Computed values

r2SCAN+DMFT at 600 K with a fixed double counting, paramagnetic predicts that MnIr4 (#87) (double counting: fixed, kelvin: 600) has a paramagnet's gap by DMFT of 0.0 eV, a paramagnet's largest lasting local moment along one axis by DMFT of 2.20 μB and a largest instantaneous local moment along one axis by DMFT of 2.84 μB.

r2SCAN+DMFT at 600 K with a fixed double counting, paramagnetic predicts that TiGe (#62) has a paramagnet's gap by DMFT of 0.0 eV, a mass enhancement by DMFT of 1.17, an electronic heat capacity coefficient γ by DMFT, per formula unit of 1.1 mJ/(mol K²), a largest instantaneous local moment along one axis by DMFT of 1.61 μB and a paramagnet's largest lasting local moment along one axis by DMFT of 0.06 μB.

r2SCAN+DMFT at 600 K with J = 0 eV and a fixed double counting, paramagnetic predicts that Ti6PtAu (#200) (j: 0.0, double counting: fixed, bands: r2scan, kelvin: 600) has a paramagnet's gap by DMFT of 0.0 eV, a mass enhancement by DMFT of 1.15, an electronic heat capacity coefficient γ by DMFT, per formula unit of 18.5 mJ/(mol K²), a paramagnet's largest lasting local moment along one axis by DMFT of 0.09 μB and a largest instantaneous local moment along one axis by DMFT of 1.47 μB.

r2SCAN+DMFT at 600 K with a fixed double counting, paramagnetic predicts that NaNb6Se8 (#121) (double counting: fixed, bands: r2scan, kelvin: 600) has a paramagnet's gap by DMFT of 0.0 eV and a lasting local moment by DMFT of 0.84 μB.